Within hybrid DFT (HSE06), corundum-type In2O3 [R-3c] is found to have a calculated band gap of 2.8 eV. Measurements on it find an optical gap of 3.7 eV (corundum (α)).